First-principles data

When Ag replacing Al at the Σ5 (310) symmetric tilt boundary about [001] in the θ phase CuAl2 (Al substitutional site, 1.5 Å off the boundary plane, 1 solute/0.91 nm²) is calculated with DFT (r2SCAN) (remark: not checked against measurements), the segregation energy from a substitutional site in bulk CuAl2 (negative if bound) is -0.15 eV.